DFT results

orthorhombic Na<sub>3</sub>Ca<sub>2</sub>TaO<sub>6</sub> (001) (Fddd, no. 70), t<sub>film</sub> = 14.6 Å
functional: HSEsol
VBM depth below vacuum: 4.63 eV

rhombohedral KLiTlSb (11-20) (R3m, no. 160), t<sub>film</sub> = 7.1 Å
functional: HSE12
VBM depth below vacuum: 3.84 eV

orthorhombic YFBr<sub>2</sub> (Immm, no. 71), freestanding sheet, thickness of 3 layers
functional: r2SCAN
VBM depth below vacuum: 7.79 eV

tetragonal Pb<sub>3</sub>Sn<sub>2</sub>SeTe<sub>4</sub> (100) (I4/mmm, no. 139), t<sub>film</sub> = 8.9 Å
functional: BEEF-vdW
VBM depth below vacuum: 4.70 eV

NaScGe2O6 (C2/c), (001) surface, 5.3 Å film
functional: HISS
VBM depth below vacuum: 7.75 eV

rhombohedral ZnIn<sub>2</sub>S<sub>4</sub> (R3m, no. 160), freestanding sheet, 1-layer
functional: HSE12
remark: doubtful
VBM depth below vacuum: 4.13 eV

monoclinic RbHgF<sub>2</sub>Br (110) (P2<sub>1</sub>/m, no. 11), t<sub>film</sub> = 15.6 Å
functional: PBEsol
VBM depth below vacuum: 6.82 eV

rhombohedral MgHfO<sub>3</sub> (10-11) (R-3, no. 148), t<sub>film</sub> = 8.7 Å
functional: HSEsol
VBM depth below vacuum: 7.43 eV